We ran optB88-vdW on Sc5Pt4Zn [No. 123] (remark: doubtful: it includes the strain energy of another functional's geometry) and found that its energy of formation is -1.2 eV per atom.

When MgCdZr6 [No. 65] is calculated with LAK (remark: doubtful: it includes the strain energy of another functional's geometry), the energy of formation is 0.0 eV per atom.

We ran SevenNet-0 (machine-learned potential) on Sc2Mn3Cd4 [No. 69] (remark: doubtful: it relaxed to a cell whose proportions differ from the given one's by over 8%) and found that its energy of formation is -0.1 eV per atom.

When Ti3GaAl2 [No. 12] is calculated with PBEsol, the energy of formation is -0.5 eV per atom.

When LaPrRh6B4 [No. 191] is calculated with PBEsol, the energy of formation is -0.7 eV per atom.

When Mg2Hg2STe3 [No. 6] is calculated with LDA (remark: doubtful: it includes the strain energy of another functional's geometry), the energy of formation is -0.5 eV per atom.

When MgZr2Ir3 [No. 123] is calculated with HSE06 (remark: doubtful: it includes the strain energy of another functional's geometry), the energy of formation is -0.9 eV per atom.

When Sn4SeSTe2 [No. 6] is calculated with SCAN (remark: doubtful: it includes the strain energy of another functional's geometry), the energy of formation is -0.3 eV per atom.

We ran r²SCAN+D3(BJ) on a two-dimensional structure of Ti3Se2 [No. 139] (layer number N = 1) and found that its energy of formation is -1.0 eV per atom.

When Ni2AuInSb [No. 156] is calculated with r²SCAN+rVV10, the energy of formation is -0.2 eV per atom.

We ran PBEsol on CaMgSn2P4O16 [No. 12] and found that its energy of formation is -2.4 eV per atom.

We ran rVV10 on Pt2PdTe6 [P-31m] and found that its energy of formation is -0.3 eV per atom.

When HfMo2Ti2S5Se5 [No. 8] is calculated with HSE06 (remark: doubtful: it includes the strain energy of another functional's geometry), the energy of formation is -1.0 eV per atom.

When Cu4Hg2Si2Te5S3 [P1] is calculated with PET-MAD-S 1.6+D3(BJ) (machine-learned potential), the energy of formation is -0.2 eV per atom.

We ran PET-OMat-S (machine-learned potential) on Zr3TiCd2Au2 [No. 11] and found that its energy of formation is -0.3 eV per atom.

When Ti7Co6 [No. 166] is calculated with SevenNet-0 (machine-learned potential), the energy of formation is -0.4 eV per atom.